InGaPAs (Pm) / PET-OMAD-S (machine-learned potential) / transverse elastic wave velocity in the polycrystal: 2.546 km s⁻¹ / Debye characteristic temperature from elastic data: 293.0 K
ordered AlP0.4As0.6 (R3m) / GGA-PBEsol / transverse elastic wave velocity in the polycrystal: 3.617 km s⁻¹ / Debye characteristic temperature from elastic data: 428.4 K
ordered Sr0.5Ca0.5H2 (Pmc2_1) / GGA-PBEsol / transverse elastic wave velocity in the polycrystal: 3.246 km s⁻¹ / Debye characteristic temperature from elastic data: 457.4 K
Pd2PtNi12 (C2/m) / MACE-MPA-0 (machine-learned potential) / transverse elastic wave velocity in the polycrystal: 2.935 km s⁻¹ / Debye characteristic temperature from elastic data: 426.6 K